Crystal, Case, Theory, Remark, Doublet–quartet electronic energy gap (ED − EQ) [eV]
gaseous CoO(OH)2, name: dihydroxooxocobalt, B2GP-PLYP-D3(BJ)//ωB97X-D3(BJ), "the doublet is spin-contaminated, so the true gap may differ much", 0.36
gaseous IrCl⁻, "quartet, anion of: iridium monochloride", B2GP-PLYP-D3(BJ)//ωB97X-D3(BJ), a ground state's spin is unsure, 0.20
gaseous WHCl2, name: dichlorohydridotungsten, ωB97M-V//ωB97X-D3(BJ), "the doublet is spin-contaminated, so the true gap may differ much", 0.46
gaseous ZrCpH⁻, "quartet, anion of: (cyclopentadienyl)hydridozirconium", PBE0-D3(BJ)//ωB97X-D3(BJ), "the doublet is spin-contaminated, so the true gap may differ much; a ground state's spin is unsure", 0.21